Computed values

Bi2Mn(TeO6)(SeO4)2 [P-31c]; r2SCAN+rVV10; energy of formation: -1.15 eV per atom
TlCuMg₂₃Cd₇S₃₂ [No. 8]; r2SCANh; calculated band gap with spin-orbit coupling: 1.74 eV; density: 2.96 g/cm³; energy above competing phases: 33 meV/atom
PON [No. 24]; DFT-r2SCAN; shear modulus: 60 GPa; Young's modulus: 133 GPa
V₄Si₂C [No. 55]; DFT-r2SCAN; net moment: 0.00 μB per atom